{"formula": "olivine-type GaYCaO₄", "xc": "DFT (r2SCAN)", "nearest neighbours (Ga–O) [Å]": 1.81, "nearest neighbours (Y–O) [Å]": 2.22, "nearest neighbours (Ca–O) [Å]": 2.31}
{"formula": "NiPNO₅", "sg": "Pmn2₁", "xc": "r²SCAN+U+rVV10", "nearest neighbours (N–O) [Å]": 1.11, "nearest neighbours (P–O) [Å]": 1.52, "nearest neighbours (Ni–O) [Å]": 1.93}
{"formula": "ScCu₆O₈", "sg": "Fm3̄m", "xc": "DFT (r2SCAN)", "nearest neighbours (Cu–O) [Å]": 1.90, "nearest neighbours (Sc–O) [Å]": 2.22}
{"formula": "InCuGeS₄", "sg": "I4̄", "xc": "DFT (r2SCAN)", "nearest neighbours (Ge–S) [Å]": 2.23, "nearest neighbours (Cu–S) [Å]": 2.30, "nearest neighbours (In–S) [Å]": 2.49}
{"formula": "ThSO₆H₂", "sg": "Pnma", "xc": "DFT (r2SCAN)", "nearest neighbours (H–O) [Å]": 0.97, "nearest neighbours (S–O) [Å]": 1.47, "nearest neighbours (Th–O) [Å]": 2.35}
{"formula": "Sn₅Se₇", "sg": "C2/m", "xc": "r²SCAN+rVV10", "nearest neighbours (Sn–Se) [Å]": 2.69}
{"formula": "CoZnON", "sg": "P4/nmm", "xc": "DFT (r2SCAN)", "nearest neighbours (Co–N) [Å]": 1.84, "nearest neighbours (Co–O) [Å]": 1.99, "nearest neighbours (Zn–N) [Å]": 2.06}
{"formula": "alpha-BiB₃O₆", "xc": "DFT (r2SCAN)", "nearest neighbours (B–O) [Å]": 1.34, "nearest neighbours (Bi–O) [Å]": 2.11}